the reaction Nb(CH3)3Cl2(g) + 37/4 SiH2Cl2(g) → NbSi2(s) + 17/4 SiCl4(g) + 3 SiH3CH3(g) + 3 H2(g) + 7/2 HCl(g) / RPBE//rev-vdW-DF2 (remark: this method missed its lab check, putting depositions too far uphill) / electronic reaction energy: -0.59 eV / reaction free energy with each gas at 1 bar (200 °C): -1.81 eV / reaction free energy with each gas at 1 bar (300 °C): -2.03 eV / reaction free energy with each gas at 1 bar (400 °C): -2.26 eV
reaction Co(CH2CHCH2)(CO)3(g) + 2 SiH4(g) → CoSi2(s) + CH3CHCH2(g) + 3 CO(g) + 7/2 H2(g) / r2SCAN+rVV10//rev-vdW-DF2 (remark: this method missed its lab check, putting depositions too far uphill) / electronic reaction energy: 0.33 eV / reaction free energy with each gas at 1 bar (200 °C): -2.59 eV / reaction free energy with each gas at 1 bar (300 °C): -3.15 eV / reaction free energy with each gas at 1 bar (400 °C): -3.72 eV
reaction Ru(cymene)(tmm)(g) + 7/2 chd(g) → Ru(s) + 35/6 C6H6(g) + 13/2 H2(g), chd: 1,3-cyclohexadiene, cymene: p-cymene, tmm: trimethylenemethane / RPBE//rev-vdW-DF2 (remark: this method missed its lab check, putting depositions too far uphill) / electronic reaction energy: -0.98 eV / reaction free energy with each gas at 1 bar (200 °C): -6.82 eV / reaction free energy with each gas at 1 bar (300 °C): -7.75 eV / reaction free energy with each gas at 1 bar (400 °C): -8.70 eV
reaction Ni(acac)2(g) + 5 AlH3(N(CH3)3)(g) → NiAl3(s) + 2 AlH2(acac)(g) + 5 N(CH3)3(g) + 11/2 H2(g), acac: acetylacetonate / rev-vdW-DF2 (remark: this method missed its lab check, putting depositions too far uphill) / electronic reaction energy: -4.25 eV / reaction free energy with each gas at 1 bar (200 °C): -8.47 eV / reaction free energy with each gas at 1 bar (300 °C): -9.27 eV / reaction free energy with each gas at 1 bar (400 °C): -10.08 eV
reaction Ru(dmbd)(CO)3(g) + 3 [Al(N(CH3)2)3]2(g) → RuAl6(s) + dmbd(g) + 9 HN(CH3)2(g) + 9 CH3NCH2(g) + 3 CO(g), dmbd: 2,3-dimethylbutadiene / optB88-vdW//rev-vdW-DF2 (remark: this method missed its lab check, putting depositions too far uphill) / electronic reaction energy: 23.12 eV / reaction free energy with each gas at 1 bar (200 °C): 7.46 eV / reaction free energy with each gas at 1 bar (300 °C): 4.46 eV / reaction free energy with each gas at 1 bar (400 °C): 1.49 eV
reaction 1/2 [NiCl2]2(g) + 3 SiH4(g) → NiSi2(s) + SiCl2(g) + 6 H2(g) / rev-vdW-DF2 (remark: this method missed its lab check, putting depositions too far uphill) / electronic reaction energy: -2.52 eV / reaction free energy with each gas at 1 bar (200 °C): -4.42 eV / reaction free energy with each gas at 1 bar (300 °C): -4.76 eV / reaction free energy with each gas at 1 bar (400 °C): -5.13 eV
reaction MoO2F2(g) + 2 H2(g) + 2/3 NH3(g) → Mo(s) + 1/3 N2(g) + 2 H2O(g) + 2 HF(g) / rev-vdW-DF2 (remark: this method missed its lab check, putting depositions too far uphill) / electronic reaction energy: 0.99 eV / reaction free energy with each gas at 1 bar (200 °C): 0.76 eV / reaction free energy with each gas at 1 bar (300 °C): 0.65 eV / reaction free energy with each gas at 1 bar (400 °C): 0.54 eV
reaction WF6(gas) + 7/6 Si3H8(gas) ⟶ WSi2(solid) + 3/2 SiF4(gas) + 14/3 H2(gas) / RPBE//rev-vdW-DF2 (remark: this method missed its lab check, putting depositions too far uphill) / electronic reaction energy: -5.62 eV / reaction free energy with each gas at 1 bar (200 °C): -7.57 eV / reaction free energy with each gas at 1 bar (300 °C): -7.94 eV / reaction free energy with each gas at 1 bar (400 °C): -8.31 eV